Computed values

Formula	Space group	System	Theory	Linear thermal expansion coefficient at room temperature from molecular dynamics with a universal interatomic potential [10⁻⁶/K]
BiAg2GeO5	P-1, No. 2	temperature: 1000	PET-MAD, by classical dynamics at 300 K	13.0